| Formula | Space group | Theory | SOC-induced valence-band spin splitting [meV] | Valence-band linear Rashba/Dresselhaus spin-splitting coefficient [eV Å] | Conduction-band spin splitting [meV] | k-linear conduction-band spin-splitting coefficient [eV Å] |
|---|---|---|---|---|---|---|
| Tl4UO5 | I4/m | r²SCAN + SOC | 0.00 | 0.00 | 0.00 | 0.00 |